| Formula | Space group | Functional | Isochoric specific heat at 298 K [J/(g K)] |
|---|---|---|---|
| InGa3As4 | P-43m, cubic | r2SCAN+rVV10 | 0.299 |
| MnZr(BO3)2 | R-3 | r2SCAN+U | 0.606 |